Simulation summary

crystal & space group & method & bulk modulus [GPa] \\
\hline
RbTlI2 & R-3m & r2SCAN & 14 \\